Formula & Symmetry & Method & Remark & ΔH_mix relative to CdSiPAs (Cc) and CdGePAs (Cc) [meV atom⁻¹] \\
\hline
Cd₄SiGe₃P₄As₄ & P1, #1 & LDA & doubtful: it includes the strain energy of another functional's geometry & 0.416 \\